First-principles data

1. Na2HCl (R-3m): PBEsol static dielectric constant 9
2. intermetallic AgMo₃ (Cmmm, no. 65): PBE Poisson's ratio (Hill average) 0.398, longitudinal speed of sound in a polycrystal 5.003 km/s, transverse speed of sound in a polycrystal 2.059 km/s, elastic Debye temperature 273.9 K
3. hafnium nickel silicide (HfNi₂Si₂) (I4/mmm, no. 139): PBEsol density of states within about 0.2 eV of the Fermi level 0.515 states/eV per atom
4. SnSiGe2 (P-4m2), +1% biaxial strain in the (001) plane: PBE calculated band gap 0.0 eV